Calculated properties

Task: estimate the r2SCAN+U result for Ba2CoSbO6 [P4/mbm].
Answer: net spin moment 0.0 μ_B/atom

Q: What does r2SCAN give for BiTl2Na [F-43m]?
A: The net spin moment is 0.0 μ_B/atom.